(010)-oriented monoclinic FeAsO4 surface (space group P21/c), 12.2 Å film
functional: vdW-DF
remark: not the ground state
theoretical electronic band gap: 0.5 eV

(010)-oriented GaAlNSb surface (space group Cc), 3.7 Å film
functional: HISS+SOC
E_vac − E_CBM: 3.4 eV